{"formula": "WP2", "sg": "C2/m", "case": "r2SCAN structure, axes b < c < a", "xc": "r2SCAN", "ρ·λ (constant-MFP model, with ρ taken as 3/Tr σ) [×10⁻¹⁶ Ω m²]": 27.1}
{"formula": "H-terminated Si(110) (apart from the reaction site)", "case": "band of the bend of SiH bonded to Si (one mode per cell) at the reacting site after the step Si2H5* → SiH* + SiH4(g) (at two bonded surface atoms (Si-Si2H5 and Si-H)), in-plane cell area of 1.3 nm²", "xc": "rev-vdW-DF2", "remark": "not checked against measurements; the product may have lower forms", "per-cell infrared absorption intensity for light polarized normal to the surface [km/mol]": 0.6}